First-principles data

[DD-RSH-CAM] cubic Li3BiO4 (I-43m): computed lowest direct band-gap energy E_dir = 4.496 eV